DFT results

| compound | symmetry | system | method | remark | result |
|---|---|---|---|---|---|
| monoclinic HfO2 | P21/c | interstitial Au, net spin 1 μB at charge +2 and 0 μB at charge +1 | HSE | one charge is never the lowest (negative U) | mass-weighted displacement ΔQ between the charge states (+2/+1) 13.47 amu^½ Å; largest displacement of an atom between the charge states (+2/+1) 0.89 Å |
| β-Si₃N₄ | P6₃/m | Sb on the Si site (SbSi), M_tot = 0 μ_B at q = -1, M_tot = 1 μ_B at q = -2 | DD-r²SCAN | it has rearranged away from the named sites | mass-weighted displacement ΔQ between the charge states (-1/-2) 2.42 amu^½ Å; largest displacement of an atom between the charge states (-1/-2) 0.19 Å |